HSE06 gives MgLaAg2 (R-3m, no. 166) a formation energy per atom of -0.3 eV/atom.